We ran ωB97M-V//r2SCAN+rVV10 on N$_{2}$O on H-terminated Si(111), all top-layer Si dangling bonds capped by H (coverage 0.87 per nm², reacted: split into N2 (unbound) and O (on Si), 1 N-O bond opened) (remark: not checked against measurements; other products may be lower) and found that its reactive chemisorption energy, gas-phase reference (negative = exothermic) is -4.39 eV.